Computed values

We ran r²SCAN on CaMgCuAl (space group C2/m, #12) and found that its resistivity times mean free path along worst axis is 18.8 ×10⁻¹⁶ Ω m².